Calculated properties

Tc on Ti's site in tetragonal SrTiO3 [I4/mcm] (charge 0, spin 3/2, about C1 symmetry, nucleus: O with 1 Ti at 1.96 Å, 1 Tc at 1.97 Å and 3 Sr at 2.73 to 2.78 Å, 1.97 Å from the atom with the most spin, mean of 2 alike) was studied in HSE06 (remark: some of the distortion may be the host's own), where its ¹⁷O principal hyperfine coupling constant (smallest in magnitude) equals -2.86 MHz, its ¹⁷O HFC principal value A_ii (second largest in magnitude) equals -3.24 MHz, its largest-magnitude principal value of the ¹⁷O hyperfine tensor equals 5.21 MHz and its core correction A_1c to the ¹⁷O Fermi-contact hyperfine coupling equals 3.47 MHz.
CoH(PF₃)₄* + H* → Co(PF₃)₄* + H₂* on Co/Si-terminated CoSi(100) with 10.2 H/nm² precoverage (A = 1.56 nm²) was studied in optB88-vdW//rev-vdW-DF2 (remark: the same calculation in rev-vdW-DF2 missed its lab check on clean surfaces' barriers; the clean surface's cell may differ in width), where its transition-state destabilization relative to the clean surface, both energies referenced to the gas (positive = less stable) equals 0.59 eV.
Within HSE06, one C atom replacing Si in the vicinity of the SiO₂/4H-SiC(1-100) interface (mixed C/O coordination (1 C, 3 O), 0.3 Å inside a-SiO₂ from interface 1) (remark: one site in one model; a metastable level; includes a wider rearrangement of the stack; involves a charge that breaks a bond of the interface's own; this method missed its lab check) is found to have an E_t − E_v (-1/-2), 4H-SiC of 1.84 eV, an ε(-1/-2) relative to the conduction band minimum of 4H-SiC, measured downward of 1.30 eV, a (-1/-2) charge transition level above the a-SiO₂ VBM of 4.00 eV and an E_C − E_t (-1/-2, a-SiO₂) of 3.48 eV.
The band of the umbrella of CH3 bonded to N (mixed with the antisymmetric deformation of CH3 bonded to N; antisymmetric deformation of CH3 bonded to Si; the higher in wavenumber of 2 such; one mode per cell) at the reacting site after the step SiMe3(NMe2) → SiMe3* + NMe2* on bare GaN(10-10) (simulation cell of 1.0 nm²) was studied in r2SCAN+rVV10 (remark: not checked against measurements; the product may have lower forms), where its IR intensity per cell with the field normal to the surface equals 0.4 km/mol.
An O atom (bonded to 2 In and 2 Ga at 1.89 to 2.32 Å) in a-In-Ga-O (cation ratio In:Ga = 1:2) (defect-free quenched configuration #6) was studied in LAK on r2SCAN geometries (remark: such values missed their lab check; a learned potential made the glass), where its ¹⁷O quadrupole coupling constant (C_Q) equals -2.86 MHz.
the transition state of the gas-phase protolysis Rh(EtCp)(chd) + N2H4 → Rh(NH2NH)(chd) + EtCpH (singlet path; EtCpH: 1-ethylcyclopentadiene, chd: 1,3-cyclohexadiene) was studied in ωB97X-D3(BJ), where its breaking Rh–C bond length equals 2.37 angstrom, its MBO of the breaking Rh–C bond equals 0.58, its breaking H–N bond length equals 1.61 angstrom, its MBO of the breaking H–N bond equals 0.20, its r(Rh–N) for the bond being formed equals 2.04 angstrom and its Mayer bond order of the forming Rh-N bond equals 0.68.
Within HSE06, the complex formed by an O monovacancy and a H interstitial in ordered Hf₀.₅Zr₀.₅O₂ [Pc] (at an O site coordinated by 2 Hf and 2 Zr (mean distance 2.19 Å), magnetic moment 1 μB in charge state 0 and 0 μB in charge state -1, metastable configuration in charge state 0) (remark: one charge is never the lowest (negative U)) is found to have a generalised configuration coordinate offset ΔQ between the 0 and -1 charge states of 2.62 amu^½ Å and a maximum atomic displacement between charge states 0 and -1 of 0.74 angstrom.
Within HSE06 ΔSCF on r2SCAN+rVV10 geometries, a C atom (bonded to 3 H and C; one of 2 alike) of intact adsorbed acetylacetone (enol) on clean (100) surface of germanium with p(2×2) ordering of buckled dimers (surface concentration Γ = 0.78 nm⁻²) (remark: not checked against measurements) is found to have a core-level C 1s binding-energy shift relative to C bonded to 3 H and C in gaseous Hacac, a mean over 2 such atoms of -1.63 eV.